crystal, symmetry, system, functional, remark, result, measured
tetragonal PdTeI, P42/mmc, -, DFT-PBEsol, doubtful, density of states within about 0.4 eV of the Fermi level 0.407 states/eV per atom, -
tetragonal CdIn2SiAs4, I-42m, -, DFT-HSE06, -, energy of formation -0.3 eV/atom, -
tetragonal Sn2Ge5Si5, P-4m2, "substitutional Ga impurity at the Sn site (GaSn), 1 in 4", DFT-r2SCAN, -, lattice constant a 4.003 Å; lattice constant c 17.22 Å; mean distance from the doped site to its 4 nearest neighbours 2.409 Å; change in volume per atom -2.042 %, -
Se, Pm-3m, "(111) surface, 16.1 Å film", DFT-r2SCAN, -, work function 5.2 eV, Se (phase not stated): work function 5.9 eV (clean surface in vacuum)
monoclinic Cu2NiSiO5, C2/m, -, DFT-r2SCAN, -, largest spin moment on one atom 1.699 μB, -
BaCu2Si, Pmmn, "neutral Si interstitial, 32-atom cell, from the pure elements", PET-MAD-S 1.6 (machine-learned potential), -, defect formation energy 0.7 eV, -
orthorhombic Mg3NiO4, Cmmm, -, DFT-PBEsol, -, largest spin moment on one atom 1.556 μB, -
HgGa2Se3Te, P1, "neutral Se-on-Hg antisite, 35-atom cell, from the pure elements", MACE-MPA-0 (machine-learned potential), -, defect formation energy 1.3 eV, -